Calculated properties

W3Pb (space group Pm-3n) | optPBE-vdW | reflectance at 589 nm 57.46 % | refractive index at 589 nm 4.760 | extinction coefficient at 589 nm 3.403 | refractive index at 193 nm 2.081 | extinction coefficient at 193 nm 2.838
TiGeO4 (space group P21), 4/4 superlattice | HSE | mean electron mass 1.40 m_e
Ti2ZnO (space group Cmcm) | r²SCAN | density of states within about 0.4 eV of the Fermi level 0.642 states/eV per atom
Nb2CoIrSi2 (space group P-4m2), 2/2 superlattice | r²SCAN | shear modulus (Hill average) 101.6 GPa | Young's modulus (Hill average) 262.6 GPa | Poisson's ratio (Hill average) 0.293 | longitudinal speed of sound in a polycrystal 6.373 km/s | transverse speed of sound in a polycrystal 3.449 km/s | elastic Debye temperature 454.9 K
Ba2HFI2 (space group P-4m2), 1/1 superlattice | GGA-PBEsol | energy of formation -2.21 eV/atom
ordered In0.5Ga0.5As0.5Sb0.5 (space group P2221) | SevenNet-0 (machine-learned potential) | volume 29.8 Å³/atom
CrFeIr6 (space group Pmma), 2/2 superlattice | GGA-PBEsol (remark: not the ground state; doubtful) | magnetocrystalline anisotropy (positive for an easy axis) 0.223 meV/atom | magnetocrystalline anisotropy per volume (positive for an easy axis) 2.652 MJ/m³
CdPbZr6 (space group P4/mmm), 1/1 superlattice | PET-MAD-S 1.6 (machine-learned potential) | shear modulus (Hill average) 37.95 GPa | Young's modulus (Hill average) 99.26 GPa | Poisson's ratio (Hill average) 0.308 | longitudinal speed of sound in a polycrystal 4.144 km/s | transverse speed of sound in a polycrystal 2.184 km/s | elastic Debye temperature 257.1 K
Mn2CoIrPt4 (space group P4/mmm), 2/2 superlattice | r²SCAN (remark: not the ground state; doubtful) | volume 14.4 Å³/atom
TaTi (space group P4/nmm), 4/4 superlattice | MS-B86bl | density of states within about 0.4 eV of the Fermi level 1.764 states/eV per atom
Cs2KCu3AsP (space group R3m) | MACE-MPA-0 (machine-learned potential) | energy of formation -0.24 eV/atom
MoNi3Cu2Pd2 (space group Pmm2), 1 + 1 superlattice | AM05 (remark: doubtful: it includes the strain energy of another functional's geometry) | energy of formation 0.08 eV/atom